Calculated properties

| crystal | space group | case | functional | remark | result |
|---|---|---|---|---|---|
| tantalum(IV) carbide | Fm-3m | Re_i center | PBEsol on r2SCAN geometries | not checked against measurements | solution energy of Re relative to bulk Re 10.75 eV |
| stibnite diantimony trisulfide | Pnma | vanadium substitutional on Sb, 4c Wyckoff site, 5 S neighbors, mean distance 2.70 Å | r2SCAN+rVV10 | - | V local moment for q = +1 (PAW sphere) 1.21 μ_B; V local moment for q = 0 (PAW sphere) 1.89 μ_B; V local moment for q = -1 (PAW sphere) 2.52 μ_B; V local moment for q = -3 (PAW sphere) 2.44 μ_B; V local moment for q = -4 (PAW sphere) 1.88 μ_B |
| Al2O3/GaN(0001) with Ca_Ga near the interface | - | distance from interface 1 3.3 Å, within GaN, (0001) Ga-face in contact with Al2O3 | r2SCAN | one site in one model; shallow levels aren't counted | lowest-energy charge state with the Fermi level at the GaN valence band edge 1 e; stable defect charge state at E_F = E_C of GaN -1 e |
| layered hexagonal (held flat) ZnO with Se on 4.17% of the anion sites | - | stress-free, Zn48O46Se2 cell | HSE06 on r2SCAN+rVV10 geometries | not checked against measurements | E_VBM − E_VBM(wurtzite), aligned at the anions 0.13 eV; conduction band minimum relative to that of the wurtzite phase, anion-aligned 0.03 eV |
| Mo(110)/w-Al0.67Sc0.33N(0001)/Mo(110) capacitor in short circuit | - | 8 cation planes thick, ordered alloy with zigzag chains of the rarer cation, bcc Mo strained to fit the film, abrupt single-domain model, with 1/3 H added for each outermost cation at its top interface, polarized away from the top interface | r2SCAN+rVV10 | not checked against measurements | change in conduction band offset at the top electrode relative to the stoichiometric interface 0.03 eV |
| hydroxylated HfO2 (monoclinic) (-111), 2.3 terminal + 2.3 bridging OH/nm^2 | - | reaction O-H* + MoOCl4 → O-MoOCl3* + HCl (first ligand exchange), A = 1.31 nm² per surface cell | r2SCAN+rVV10 | not checked against measurements; a surface atom is also pulled from its site | energy of reaction from isolated reactants to isolated products, at the best site identified -1.74 eV |
| gaseous RhMe(CO)4 | - | name: tetracarbonyl(methyl)rhodium | G0W0@ωB97X-D3(BJ)//ωB97X-D3(BJ) | not checked against measurements | E_B of occupied level 1 (numbered from the HOMO, degenerate levels grouped) 8.7 eV; E_B of occupied level 2 (numbered from the HOMO, degenerate levels grouped) 10.3 eV; E_B of occupied level 3 (numbered from the HOMO, degenerate levels grouped) 10.4 eV; E_B of occupied level 4 (numbered from the HOMO, degenerate levels grouped) 13.8 eV; E_B of occupied level 5 (numbered from the HOMO, degenerate levels grouped) 15.5 eV; E_B of occupied level 6 (numbered from the HOMO, degenerate levels grouped) 16.0 eV |
| gaseous InOI | - | name: iodooxoindium | binary-encounter-Bethe (BEB) theory on G0W0 levels//ωB97X-D3(BJ) | this method missed its lab check | peak total electron-impact ionisation cross-section 11.1 Å² |
| amorphous SiO2 surface model (OH coverage = 4.1 nm⁻²) | - | band of the bend of OH bonded to Si (mixed with the Si-O stretch of OH bonded to Si; motion of the slab's own bonds; the 3rd highest in wavenumber of 3 such; 3 modes per cell), in-plane cell area of 1.5 nm² | r2SCAN+rVV10 | such values missed their lab check in r2SCAN+rVV10; one small patch, and a learned potential made the glass; less sure, as it couples to atoms that were held | lowest harmonic normal-mode frequency within the band 838 cm⁻¹; harmonic vibrational frequency of the band's highest mode 894 cm⁻¹; harmonic frequency (E ⊥ surface) 871 cm⁻¹; harmonic wavenumber for an electric field parallel to the surface 854 cm⁻¹ |
| Ge4S3Se | P-1 | Sr_Ge center, alloy with ordered site occupancy, 2i crystallographic site with 3 adjacent sulfur atoms, 2.44 Å away on average | HSE06 | - | d_min(Sr–S), q = 0 2.89 angstrom; off-center displacement of Sr (charge state 0) 0.46 angstrom |
| DD process e⁻ + W(CO)4(THF) → W(CO)4⁻ + THF⁺ + e⁻ in the gas phase | - | thf: tetrahydrofuran | PBE0-D3(BJ)//ωB97X-D3(BJ) | not checked against measurements | thermodynamic threshold energy at 0 K 8.55 eV |
| copper | Fm-3m | Br randomly substituted for Cu, 2.9 defects per 100 lattice sites, static lattice, directionally averaged | LDA + Kubo-Greenwood on PBEsol geometries | - | residual electrical resistivity 21.8 uOhm cm; ratio of residual resistivity ρ_0 to defect content 7.6 μΩ cm per % of sites |
| RuCp2 adsorbed on AlN(10-10), with one F on each top Al and one H on each top N | - | molecular adsorption, coverage 1.08 nm⁻² | r2SCAN+rVV10 | - | q_ads (Bader, net) 0.04 e; adsorption-induced change in vacuum level, ΔE_vac -0.38 eV |
| Si(100)-(2×1), with one H on each dimer atom | - | etch step (*Si)2(*SiH)Si• + CH3F(g) → (*Si)2(*SiH)SiF + CH3(g) (the dangling bond taking F from CH3F), 1.18 nm² cell | HSE06-D3(BJ)//r2SCAN+rVV10 with a ωB97M-V cluster correction | r2SCAN+rVV10 missed its lab check on barriers; semilocal DFT tends to lower or remove radicals' barriers | E(TS) − E(adsorbed reactants) 1.02 eV; transition-state energy minus the sum of the isolated reactant energies 0.82 eV; activation energy of the reverse reaction starting from the adsorbed products 1.90 eV; largest forward energy span between any two states of the reaction profile, including desorption 1.02 eV |
| amorphous In-Zn-O with In:Zn = 2:1 | - | O atom (bonded to 3 In; 2.91 Å from the defect) at interstitial H (charge -1; as H on metal; nearest metals Zn at 1.7 Å, In at 1.9 Å, In at 2.7 Å, In at 3.1 Å and In at 3.2 Å) | LAK on r2SCAN geometries | such values missed their lab check; a learned potential made the glass; usually not the lowest form at this charge | ¹⁷O quadrupole coupling C_Q (eQV_zz/h) 3.85 MHz |
| overall reaction 5 Ti[N(CH3)2]4(g) + 3 Si2H6(g) → Ti5Si3(s) + 20 CH3NCH2(g) + 13 H2(g) + 3 SiH4(g) | - | - | RPBE//rev-vdW-DF2 | this method missed its lab check, putting depositions too far uphill | E_elec(products) − E_elec(reactants) 21.33 eV; Δ_rG at 200 °C, p_i = 1 bar for every gas -0.37 eV; Δ_rG at 300 °C, p_i = 1 bar for every gas -4.16 eV; Δ_rG at 400 °C, p_i = 1 bar for every gas -7.97 eV |